tetragonal Ag<sub>2</sub>Te [P42<sub>1</sub>2] by hybrid DFT (HSE06) -> theoretical VBM–CBM gap 0.08 eV [measured: Ag2Te (P21/c): band gap 0.02 eV]
orthorhombic RuLa<sub>2</sub>P [Amm2] by DFT (r2SCAN) -> theoretical VBM–CBM gap 0.00 eV
monoclinic CdCeK<sub>2</sub>S<sub>4</sub> [P2/m] by r2SCAN+rVV10 -> theoretical VBM–CBM gap 1.03 eV
AcCuO3 [Pm-3m, cubic] by DFT (r2SCAN) -> theoretical VBM–CBM gap 0.00 eV